Simulation summary

According to r²SCAN molecular dynamics, one impact of a neutral 14.3 eV Xe atom on pristine Pt(111) (incident at 45° from the normal, on a line that passes 1.72 Å from Pt at the top and 1.99 Å from Pt at the top, slab at 0 K, depths below the host's highest atom, negative above it) (remark: one trajectory, not a mean) has a distance from the projectile to its nearest atom (at 1.3 fs) of 4.44 Å, a distance from the projectile to its nearest atom (at 16.5 fs) of 4.08 Å, a distance from the projectile to its nearest atom (at 30.6 fs) of 3.57 Å, a distance from the projectile to its nearest atom (at 44.8 fs) of 3.02 Å, a distance from the projectile to its nearest atom (at 59 fs) of 2.51 Å and a distance from the projectile to its nearest atom (at 73.9 fs) of 2.15 Å.